[PBEsol ΔSCF on r2SCAN+rVV10 geometries] Si(100)-(2×1), with one F on each dimer atom, C atom (in C5H5N; bonded to H, N and C, and to Si of the surface) of reacted pyridine (inserted into a surface Si-Si bond), coverage 0.85 per nm² (remark: other products may be lower): binding energy Eb of the carbon 1s level with respect to the vacuum level of the surface without adsorbates (calibrated to one measured line) = 291.28 eV
[transition-state theory on optB88-vdW//r2SCAN+rVV10] dehydrated a-SiO2 (1.4 free OH nm⁻², strained and exposed Si), reaction [C6H5N]H* + MoCl5 → [C6H5N]MoCl4* + HCl at a full inhibitor layer of aniline (bound by aniline → C6H6N* + H*; 1.4 per nm²), 1.45 nm² slab cell, gas phase at 10 Pa (remark: not checked against measurements; one patch of a glass that a learned potential made; the slab has a lower form; with estimated vibrations): Arrhenius activation energy of the reaction from the adsorbed state at 400 °C = 1.67 eV, decadic logarithm of the rate coefficient in s⁻¹ for reaction out of the adsorbed state at 400 °C = 1.1, log10(k_−1/s⁻¹) for the reverse step at 400 °C = 4.9, Arrhenius activation energy of the gaseous product's desorption step, 400 °C = 0.47 eV, common logarithm of k_des in s⁻¹ for the volatile product at 400 °C = 11.6, log10 of the reactive sticking coefficient at 400 °C = -8.1
[r2SCAN+rVV10//rev-vdW-DF2] N(CH3)3(ads) on AlCl-precovered Rh(111) with an AlCl areal density of 9.9 × 10^14 cm⁻², A = 1.01 nm² (remark: the same calculation in rev-vdW-DF2 missed its lab check on clean surfaces; the slab's lower magnetic state isn't used): adsorption energy, with more negative values meaning stronger binding = -0.40 eV
[RPBE//r2SCAN+rVV10] bare NiAl(110) following bromine adsorption, 8.7 × 10¹⁴ cm⁻² Br added, removal of one surface atom as NiBr2(g), cell area 0.92 nm² (remark: not checked against measurements; an upper bound): ΔE_rem (minimum over sites found, any ligands supplied by the surface) = 2.37 eV
[DFT-PBEsol] rutile TiO2 with 1 Ti replaced by Al and 1 interstitial hydrogen in a supercell of 8 formula units, pseudomorphic (110) film on MoO2, lowest-energy arrangement identified, space group P1, parent rutile axes, a ≤ b, single-domain constant-strain response at 0 K (remark: the same calculation in r2SCAN+rVV10 missed its lab check; undoped rutile TiO2 comes out much too soft): large-signal εr (E ⊥ film plane, ±1 MV/cm) = 54.8, induced out-of-plane polarisation at a field of 1 MV/cm, in the stiffer sense = 4.29 μC cm⁻², capacitive energy density at 1 MV/cm (E ⊥ film plane, stiffer bias direction) = 2.08 J/cm³
[HSE06 on r2SCAN geometries] am-InGaZnO4, O atom (neighbours Ga at 1.85 Å (which has 4 O), Ga at 1.89 Å (4 O), Zn at 1.93 Å (4 O); 3.27 Å from the defect) at an O vacancy (charge +2; the missing O was bonded to 2 In and 1 Zn; nearest metals In at 2.2 Å, Ga at 2.4 Å, Zn at 2.7 Å, Ga at 3.0 Å and In at 3.0 Å) (remark: such values missed their lab check; a learned potential made the glass): ¹⁷O NMR quadrupolar coupling parameter C_Q = 5.62 MHz, electric-field-gradient (EFG) asymmetry η = 0.72
[HSE06 ΔSCF on r2SCAN+rVV10 geometries] clean anatase-TiO2(101) slab, F atom (bonded to Ti of the surface) of reacted MoF6 (split into F5Mo (on O and Ti) and F (on Ti)), θ = 0.86 nm⁻² (remark: not checked against measurements; other products may be lower): F 1s core-electron binding energy shift (ΔCEBE) relative to F bound to Mo in an isolated MoF6 molecule = -3.73 eV
[HSE06 ΔSCF on r2SCAN geometries] amorphous Ga-Zn oxide (Ga:Zn = 1:5), Zn atom (neighbours O at 1.83, 1.92 and 2.06 Å; nearest metal Zn at 2.81 Å), defect-free, quenched sample 1 (remark: not checked against measurements; a learned potential made the glass): Zn 2p core-level shift (CLS) from the mean Zn binding energy in the pristine film = 0.89 eV
[ωB97M-V/SMD//B3LYP-D4] Hf–O bond scission in aqueous Hf(OH)3-OHf(OH)3, a molecular model of HfO2, by H2O with the aid of NH3, explicit solvation by 3 extra waters, 1 molar etchant, hydrolytic mechanism (remark: this method missed its lab check; the change with temperature is unreliable; the metal has fewer neighbors than in many solids, so may react far more easily than its film; the metal may hold too few waters; ωB97M-V's barriers on metals are below measured ones; forms with a further bridge, which can be much lower, were left out): maximum Gibbs energy rise from the reactants or any minimum to a later transition state at 80 °C = 59.3 kJ/mol, log₁₀(k_TST/s⁻¹) per bond (80 °C, [etchant] = 1 M) = 4.1
[r2SCAN+rVV10] wurtzite Ga0.75Sc0.25N containing 8.33 at.% boron relative to total cations, σ = 0, single SQS configuration, Ga32Sc12B4N48: ECN of N = 3.2, d_mean(N), bond length = 1.861 Å
[optB86b-vdW on r2SCAN geometries] titanium trialuminide in I4/mmm, Sn diffusion by exchange with a vacancy, on the Al sublattice, in a pair with one Al vacancy (remark: the same calculation in r2SCAN missed its lab check; an upper bound): Q at fixed vacancy concentration = 0.53 eV
[ωB97M-V//ωB97X-D3(BJ)] the gas-phase dissociative electron attachment e⁻ + SiH2(OMe) → SiH(OMe)⁻ + H (remark: not checked against measurements): 0 K thermochemical limit for the reaction = 1.90 eV
[detailed balance with unit sticking on optB88-vdW//rev-vdW-DF2] SiCl4 adsorbed on Si-terminated C54-TiSi2(111) (remark: the same calculation in rev-vdW-DF2 missed its lab check on binding energies): log10 of the desorption rate constant in s⁻¹ at 200 °C = 11.1, log10 of the desorption rate constant in s⁻¹ at 300 °C = 11.8, log10 of the desorption rate constant in s⁻¹ at 400 °C = 12.2
[hybrid DFT (HSE06)] near-interfacial O_i defect in an a-SiO2/a-InGaZnO4 stack, 1.6 Å inside a-SiO2 from interface 2, coordinated by 2 O (q = +2) or 2 Si (q = -2) (remark: one site in one model; the defect moves or rebonds away from this site; not converged with the cell's size; its depth differs with its charge; this method missed its lab check): disproportionation energy U_eff for 2 D^q → D^(q+1) + D^(q−1), q = 0 = 2.92 eV
[ωB97M-V/SMD//B3LYP-D4 with no outer waters] aqueous conversion of [Si(C2H2O3)(OH)2(H2O)] (trigonal bipyramidal, singlet, ligand bound by 1 alcohol O and 1 carboxyl O) to [Si(C2H3O3)(OH)3] (tetrahedral, singlet, ligand bound by 1 alcohol O, protonated at carboxyl O), balanced by liquid water; ligand, in any protonation state: glycolate (remark: not checked against measurements): ΔG° at 25 °C = -13.3 kJ/mol
[HSE06-D3(BJ)//r2SCAN+rVV10] stepped Si(001)-2x1:H surface, SB steps, no rebonding at the edge, reaction H* + H* → H2(g) (recombinative desorption) at two neighbouring atoms of a step's edge (Ge-H and Ge-H), surface supercell of 4.73 nm² (remark: not checked against measurements; a state with two lone dangling bonds may have a lower, spin-polarized form; includes a rearrangement after desorption; its electronic state is in doubt): product desorption energy = -0.06 eV
[r2SCAN-D4//ωB97X-D3(BJ)] gaseous Ru(dmpd)2, name: bis(2,4-dimethylpentadienyl)ruthenium (remark: not checked against measurements): vertical ionization energy = 6.87 eV, adiabatic ionization energy = 6.37 eV
[DFT (r2SCAN)] polar orthorhombic (Pca21) ZrO2 with Sb on 12.5% of the cation sites and compensating vacancies on 3.12% of the O sites, stress-free, one quasi-random Zr28Sb4O62 cell (remark: not checked against measurements): computed E_gap (counting any defect levels) = 2.7 eV
[hybrid DFT (HSE06)] Sn4As3 in R-3m, r2SCAN structure (remark: without dispersion, so weakly bound layers or chains may lie too far apart): ballistic conductance per unit area across the (0001) plane = 0.285 ×10¹⁵ S/m², ballistic conductance per unit area across the (10-10) plane = 0.413 ×10¹⁵ S/m², ballistic conductance per unit area across the (11-20) plane = 0.421 ×10¹⁵ S/m², ballistic conductance per unit area across the (10-11) plane = 0.410 ×10¹⁵ S/m²
[ωB97X-D3(BJ)] gaseous BCl(NH2)⁺, singlet, cation of: amidochloroboron: r(B-Cl) = 1.622 Å, r(B-N) = 1.328 Å, Cl-B-N bond angle = 180 deg
[DFT (LDA)] polar orthorhombic (Pca21) HfO2 with Gd on 6.25% of the cation sites and compensating vacancies on 1.56% of the O sites, (001) thin film under +3% epitaxial strain, equal biaxial, one Hf30Gd2O63 SQS supercell, single-domain, Cartesian 1 along the longest lattice vector of the polar cell, 3 along +P with fluorite as the zero of polarization (remark: not checked against measurements): elastic stiffness constant C44 = 82 GPa, elastic stiffness constant C55 = 59 GPa, elastic stiffness constant C66 = 95 GPa
[DFT (LDA)] Si-doped rutile TiO2 (1 Si replacing Ti in 8 formula units), (101) film coherently strained to RuO2, space group P-1, ideal rutile axes (remark: the same calculation in PBEsol on the r2SCAN+rVV10 structure missed its lab check): optical dielectric constant ε_opt (E ∥ a) = 6.92, bb component of the electronic dielectric tensor = 6.75, high-frequency dielectric constant along c = 8.09
[DFT (r2SCAN)] non-crystalline In-Zn oxide of metal composition In:Zn = 1:3, Zn atom (bonded to 4 O; 2.60 Å from the defect) at interstitial H (charge -1; as a hydroxyl; nearest metals Zn at 2.4 Å, Zn at 2.5 Å, Zn at 2.6 Å, Zn at 2.6 Å and Zn at 2.7 Å) (remark: not checked against measurements; a learned potential made the glass; it may ionize in a larger cell; metals trap two of the electrons, and in HSE06 such forms are almost never as stable as charge +1; without the cell's charged background, about 0.2 eV higher per unit of positive charge; with the core hole its sign may differ): Zn 1s binding energy shift without final-state effects, relative to the Zn average in the defect-free film = 0.50 eV, defect-induced initial-state shift in the Zn 1s binding energy of the same atom = 0.41 eV
[rev-vdW-DF2] the reaction SiCl2OC(CH3)(CHC(CH3)(O))* → SiClOC(CH3)(CHC(CH3)(O))* + Cl* on Si-terminated MnP-type RhSi(011) (axes b < a < c) (remark: not checked against measurements): reaction energy with each species adsorbed separately = -0.62 eV